[PBEsol ΔSCF on r²SCAN+rVV10 geometries] fluorinated monoclinic HfO2(001) with 7.6 × 10¹⁴ bridging F atoms/cm², C atom (bonded to 2 H and C) of intact adsorbed C2H4, coverage 0.95 × 10¹⁴ cm⁻² (remark: not checked against measurements; one of several forms of this termination; the surface is metastable, as it has a lower form): ΔEB(C 1s) relative to C coordinated by 2 H and one C in C2H4 gas = -0.23 eV
[rev-vdW-DF2] OH-terminated α-cristobalite SiO2(101) with 4.9 single Si-OH groups per nm², band of the Si-O stretch of OH bonded to Hf and Si (one mode per cell) at the reacting site after the step O-HfCl3* + H2O2 → O-HfCl2(OOH)* + HCl (earlier: HfCl4 binds at O-H and loses Cl as HCl), A_cell = 1.6 nm² (remark: the product may have lower forms): d_avg of the bonds involved in the stretching mode = 1.692 Å
[rev-vdW-DF2] clean (110) facet of rutile SnO2, band of the antisymmetric Sn-O stretch of O bonded to Hf and three Sn (the higher in wavenumber of 2 such; one mode per cell) at the reacting site after the step HfCl4 → HfCl3* + Cl*, A_cell = 1.3 nm² (remark: not checked against measurements; the product may have lower forms; less sure, as it couples to atoms that were held): out-of-plane IR intensity per cell = 22 km/mol
[optB86b-vdW on r²SCAN geometries] IrSi (Pnma), Ge on Si's site (remark: not checked against measurements): heat of solution of germanium (references: bulk Ge and bulk Si) = 0.72 eV
[r²SCAN] amorphous In-Zn-O with In:Zn = 5:1, In atom (bonded to 5 O and 1 H; to 6 O without the defect; 2.01 Å from the defect) at an O vacancy holding one H (charge +1; as H on metal; the missing O was bonded to 3 In and 1 Zn; nearest metals In at 1.8 Å, In at 2.0 Å, Zn at 2.2 Å, In at 2.4 Å and In at 3.4 Å) (remark: such values missed their lab check, which had only other elements; a learned potential made the glass; includes a lasting rearrangement of the glass): ¹¹⁵In nuclear quadrupole coupling constant (C_Q) = 289 MHz, electric field gradient asymmetry parameter = 0.11
[r²SCAN ΔSCF] a-In–Ga–Zn–O with cation ratio In:Ga:Zn = 2:1:3, O atom (neighbours Ga at 1.84 Å (which has 5 O), Zn at 1.88 Å (4 O), Zn at 1.94 Å (4 O); 2.76 Å from the defect) at an O vacancy holding one H (charge +1; as H on metal; the missing O was bonded to 1 In, 1 Ga and 1 Zn; nearest metals Zn at 1.9 Å, In at 2.2 Å, In at 3.0 Å, Zn at 3.1 Å and Zn at 3.1 Å) (remark: not checked against measurements; a learned potential made the glass; includes a lasting rearrangement of the glass; without the cell's charged background, about 0.2 eV higher per unit of positive charge): ΔBE(O 1s) relative to the O mean in the defect-free film = -0.75 eV
[HSE06 on r²SCAN geometries] a-In–Ga–Zn–O with cation ratio In:Ga:Zn = 1:1:4, O atom (neighbours Zn at 1.97 Å (which has 4 O), Zn at 2.00 Å (4 O), Zn at 2.05 Å (4 O), Zn at 2.16 Å (3 O); 2.59 Å from the defect) at an O vacancy with one H 2.1 Å away (charge -1; as H on metal; the missing O was bonded to 1 Ga and 2 Zn; the metals nearest to the vacant site are Ga at 1.5 Å, Zn at 1.6 Å, Zn at 1.9 Å, Ga at 3.3 Å and Zn at 3.4 Å) (remark: such values missed their lab check; a learned potential made the glass; it may ionize in a larger cell; metals trap two of the electrons, and in HSE06 such forms are almost never as stable as charge +1): ¹⁷O quadrupolar coupling constant C_Q = 3.38 MHz, electric field gradient asymmetry parameter = 0.80
[transition-state theory with Eckart tunneling on CCSD(T)//ωB97X-D3(BJ)] H + Al(C2H5)3 → H2 + Al(CH3CH)(C2H5)2 (abstraction, gas phase) (remark: this method's rates of abstraction were about tenfold off measurements): log10 rate constant (cm3 molecule-1 s-1, 100 °C, high-P limit) = -12.7, log10 rate constant (cm3 molecule-1 s-1, 200 °C, high-P limit) = -12.2, log10 rate constant (cm3 molecule-1 s-1, 300 °C, high-P limit) = -11.8, log10 rate constant (cm3 molecule-1 s-1, 400 °C, high-P limit) = -11.5
[r²SCAN+rVV10 on rev-vdW-DF2 geometries] unmodified RuO2 (110) surface, ordered monolayer of the alcohol C8H18O (R-OH → RO* + H*, R = octyl, H* on a surface anion), molecular coverage 2.55 nm⁻², 1 per periodic cell (remark: not checked against measurements; r2SCAN+rVV10's magnetism here may be an artefact; without spin, though the layer may be magnetic): reaction energy per molecule relative to the uncoated surface and gas-phase molecules (negative = favorable) = -2.64 eV
[harmonic transition-state theory on rev-vdW-DF2] reaction SiH2Cl2* → SiHCl2* + H* on Si-terminated MnP-type RhSi(011) (axes b < a < c) precovered with 4.4 CH2CHCH2 per nm², lateral cell area: 1.58 nm² (remark: this method missed its lab check on clean surfaces' barriers; the layer rearranges into a higher form than its reference, and a lower one may exist; DFT didn't follow the whole path): log₁₀ of the forward rate constant kf (s⁻¹) at 200 °C = -0.9, log₁₀ of the forward rate constant kf (s⁻¹) at 300 °C = 1.2, log₁₀ of the forward rate constant kf (s⁻¹) at 400 °C = 2.7, log10 of the reverse reaction rate per site in s⁻¹ at unit coverages and 300 °C = -1.4, log10 of the reactive sticking probability at 300 °C, assuming no blocking by the layer = -11.6
[RPBE//rev-vdW-DF2] H2 adsorbed on Ru(0001) with a precoverage of 9.8 NH nm⁻², lateral cell area: 1.02 nm² (remark: a rough estimate, and no saddle): energy cost of forcing the molecule through the layer, with respect to the gas = 0.67 eV
[r²SCAN] zinc-blende gallium arsenide, complex of Cu substituting for Ga and Te substituting for As (Cu(Ga)–Te(As)), charge state -1 (remark: such values missed their lab check, which had only other elements; one k-point can split like atoms by about 0.3 eV): initial-state Ga 2p core-level shift (CLS) in binding energy vs. pristine bulk, mean over 3 atoms 3.3 Å from the defect centre = -0.04 eV, initial-state Ga 2p core-level shift (CLS) in binding energy vs. pristine bulk, mean over 5 atoms 4.1 Å from the defect centre = -0.35 eV, initial-state Ga 2p core-level shift (CLS) in binding energy vs. pristine bulk, mean over 3 atoms 4.9 Å from the defect centre = -0.39 eV
[rev-vdW-DF2] the reaction Al(C2H5)F* → Al(C2H5)* + F* on Al-terminated Ni2Al3(10-11): Al–F distance in the transition state, breaking bond = 2.61 Å, ν_imag of the transition state (magnitude, slab frozen) = 59 cm-1, net charge on the adsorbate at the saddle point (Bader partitioning) = -0.49 e, zero-point energy correction to the forward activation energy = -0.01 eV
[LC-ωPBE-D3(BJ)/SMD//B3LYP-D4] breaking of the silicon–silicon bond in SiHF2-SiH3 (a molecular model of silicon) by the F⁻ anion with the NH4⁺ cation in water, 3 extra explicit H2O, [preassociated etchant] = 1 M, associative mechanism (remark: this method missed its lab check): ΔG(separated reactants → reactant complex) at 25 °C = 25.6 kJ mol⁻¹, Gibbs energy of the first transition state relative to the separated reactants (Si-F forms and Si-O forms, 25 °C) = 59.8 kJ/mol, Gibbs energy change from the separated reactants to the first intermediate (adduct) at 25 °C = 19.4 kJ mol⁻¹, free energy of the Si–Si cleavage transition state TS2 at 25 °C relative to the reactants at infinite separation = 73.5 kJ mol⁻¹, ΔG of the second intermediate vs. separated reactants (bond broken, new group bound to the center, 25 °C) = 55.5 kJ mol⁻¹, Gibbs free energy of the product complex relative to the separated reactants at 25 °C = -123.2 kJ mol⁻¹
[harmonic transition-state theory on r²SCAN+rVV10//rev-vdW-DF2] the reaction SiI2N(C(CH3)(NCH3))(CH3)* → Me-amd* + SiI2* on Co/Si-terminated CoSi2(110), Me-amd: N,N'-dimethylacetamidinate (remark: the same calculation in rev-vdW-DF2 missed its lab check on barriers; an adsorbate has partly split): log10 of the reverse reaction rate per site in s⁻¹ at unit coverages and 300 °C = 6.0
[HISS] oxygen vacancy with 2 incorporated hydrogen atoms near the interface of amorphous Al2O3 on amorphous SiO2, d_int = 0.5 Å (in a-SiO2, from interface #1) (remark: one site in one model; not checked against measurements): energy released on binding 2 free H atoms at constant charge 0 = 5.09 eV, total energy gain from adding 2 free H atoms, with the Fermi level at the bottom of the conduction band of amorphous Al2O3 = 6.37 eV
[HSE06] V_O in amorphous In-Ga-Sn-O (In:Ga:Sn = 4:1:1 at. ratio), EF at the CBM, referenced to ½O2 (remark: a learned potential made the glass; not checked against measurements): site-to-site standard deviation of the formation energy in charge state +2 = 0.76 eV
[r²SCAN on HSE06 geometries] sapphire (alumina), complex of F substituting for O and N substituting for O (F(O)–N(O)), charge -1, spin 1/2, about C1 symmetry, nucleus: O with 4 Al at 1.86 to 1.90 Å, 1.87 Å from the atom with the most spin (remark: this charge is never the stable one): local spin population from Voronoi analysis = 0.059 electrons
[PBEsol at r²SCAN's lattice] wurtzite beryllium oxide (P6_3mc, hexagonal), complex of F substituting for O and an interstitial H atom (F(O)–H(i)), q = 0, point group Cs: average distance between the defect H atom and 2 neighboring Be atoms = 1.393 Å, average distance between the defect F atom and 2 neighboring Be atoms = 1.573 Å
[PBEsol on rescaled r²SCAN geometries] NiSi2 (nickel disilicide) (Fm-3m, cubic), neutral vacancy on the Si sublattice (V(Si)), Δμ_Si = 0 relative to the pure element (remark: not checked against measurements): defect formation energy = 0.80 eV
[ωB97M-V//PBE0-D3(BJ)] gas-phase reaction [AlMe2I]2 → 2 AlMe2I: Gibbs free energy change of the reaction at 500 K and 1 bar = 14 kJ mol⁻¹, Gibbs free energy change of the reaction at 700 K and 1 bar = -25 kJ mol⁻¹
[r²SCAN on HSE06 geometries] hexagonal boron nitride, complex of Al substituting for B and a B-on-N antisite (Al(B)–B(N)), at the measured lattice, charge -1, spin 1/2, about Cs symmetry, nucleus: B with 3 N at 1.53 to 1.59 Å and 1 B at 1.82 Å, 1.82 Å from the atom with the most spin (remark: in a test radical the isotropic part was over 25% off the all-electron value): isotropic ¹¹B hyperfine coupling constant = -14.9 MHz, A_dip(¹¹B) (A∥ = A_iso + 2A_dip) = 2.11 MHz
[HSE06 on r²SCAN geometries] F_O-doped MgZnO2 (Pmc21) at 3.12% site fraction, 1.3×10²¹ F/cm³, ordered alloy, periodic array of neutral dopants, site beside 2 Mg and 2 Zn, at the undoped r2SCAN lattice, site symmetry m, no spin-orbit coupling (remark: not checked against measurements; another form is close in energy, and other methods may prefer it): electron Fermi energy referenced to the conduction band edge = 1.110 eV
[r²SCAN+rVV10 with PBEsol's Born charges and ε∞] K_Sr–V_O co-doped perovskite SrZrO3 (2 K_Sr and 1 V_O in 8 formula units), stress-free Pm cell, most stable ordering found, pseudocubic frame with a ≤ b ≤ c, single-domain state at 0 K, strain held fixed (remark: not checked against measurements; the cell is polar, so this may be a frozen ferroelectric's response): a-axis large-signal dielectric constant κ for a ±1 MV/cm field swing = 34.0, induced dipole moment per unit volume along a at 1 MV/cm (stiffer bias polarity) = 2.86 μC/cm2, volumetric energy density on charging to 1 MV cm⁻¹ in the dielectrically stiffer sense along a = 1.41 J/cm³, polarization change ΔP along a under 1 MV/cm applied in the dielectrically softer sense = 2.99 μC/cm2, volumetric energy density on charging to 1 MV cm⁻¹ in the dielectrically softer sense along a = 1.51 J/cm³
[HSE06] w-aluminum nitride, complex of Zr substituting for Al and interstitial N (Zr(Al)–N(i)), charge +1, spin 1/2, about C1 symmetry, nucleus: N with 4 Al at 1.86 to 1.90 Å, 3.73 Å from the atom with the most spin: p-orbital spin population in the atom's PAW sphere = 0.018 electrons
[r²SCAN+rVV10 on rev-vdW-DF2 geometries] bare Al(111), ordered monolayer of the alcohol C10H5F17O (R-OH → RO* + ½ H2, R = 1H,1H,2H,2H-perfluorodecyl), 3.63 molecules per nm², 1 per cell (remark: not checked against measurements; a thicker slab binds a little more weakly): reaction energy per molecule relative to the uncoated surface and gas-phase molecules (negative = favorable) = -1.85 eV
[r²SCAN] an As dangling bond (backed by two Ga and one In) near the interface of Al2O3 on In0.5Ga0.5As(110), 1.1 Å into the In0.5Ga0.5As from interface 2, the lower (110) face of In0.5Ga0.5As against Al2O3, total charge 0, reaction: As-H + HF → As-F + H2 (remark: one path at one site in one model; an end point may not be fully relaxed; more than one step, with one saddle converged; the path dips below its start; the path dips below its end; only H's modes are counted; not checked against measurements): ZPE correction to the forward barrier (H) = -0.094 eV, forward-barrier shift from zero-point motion with deuterium = -0.067 eV, zero-point correction to the reverse barrier with hydrogen = -0.002 eV, zero-point vibrational energy correction to the reverse activation barrier, deuterium isotope = -0.002 eV, ZPE(final state) − ZPE(initial state), H isotope = -0.092 eV, zero-point energy contribution to ΔE of reaction, with deuterium = -0.065 eV
[RPBE//r²SCAN+rVV10] initially bare InP(110), after adsorbing 12.2 Br per nm², 1.47 nm² cell (remark: a rebuilt layer, which a real surface needn't reach; r2SCAN+rVV10 missed its lab check on level shifts): change in the vacuum level from the unmodified surface, with potentials aligned deep in the slab = 1.00 eV
[r²SCAN] C substituting for Si at the coincidence interface of tetragonal WSi2(110) with N-terminated TiN(111), substituting on the most open Si site, one solute atom per 0.71 nm², matched at 4:9 surface cells, rotated by 0.2°, TiN strained by 1.2% and 0.4% (remark: not checked against measurements; an idealized interface, with no sites tried inside the TiN): energy of the segregated solute minus that of the solute on a substitutional site in bulk WSi2 = -0.85 eV
[LC-ωPBE-D3(BJ)/SMD//B3LYP-D4 with no outer waters] the aqueous equilibrium [VO(H2O)5]²⁺ + C2H6O7P2²⁻ ⇌ [VO(C2H6O7P2)(H2O)3] + 2 H2O, ligand, in any protonation state: 1-hydroxyethane-1,1-diphosphonate (remark: the same calculation in ωB97M-V/SMD missed its lab check; the method's mean absolute error on like measurements is 10.4 log units): log K for binding at 25 °C = 20.8
[r²SCAN with HSE06 band edges] Si2CN4 (silicon carbodiimide nitride) (Aea2, orthorhombic), vanadium substituting for Si (remark: less sure for a partly filled d or f shell; the host's gap may be too narrow; this method missed its lab check): ε(+/0) − Ev = 1.80 eV, donor ionization energy (+/0) = 3.97 eV, acceptor ionization energy (0/-) = 3.10 eV, Ec − ε(0/-) = 2.67 eV
[r²SCAN+rVV10] w-Al0.67Sc0.33N(0001) capacitor (Pt(111) electrodes, shorted, V = 0), 8 cation planes, ordered alloy with zigzag minority-cation chains, fcc Pt in-plane strained to the film, abrupt interfaces and one domain, all top-interface cations of the film replaced by Sc, polarization pointing into the film from the top interface (remark: not checked against measurements): out-of-plane electric field in the film (negative when opposite to the polarization) = -1.0 MV/cm